Computed values

HSE06 hybrid DFT predicts that an O vacancy near the interface of SiO2 on Si3N4 (model 2) (distance to interface 1 = 3.2 Å, in a-SiO2, Si coordination number 2) (remark: one site in one model; shallow levels aren't counted) has a lowest-formation-energy charge state with the Fermi level at the valence band edge of amorphous Si3N4 of 2 e and a stable defect charge for the Fermi level at the bottom of the conduction band of amorphous Si3N4 of -1 e.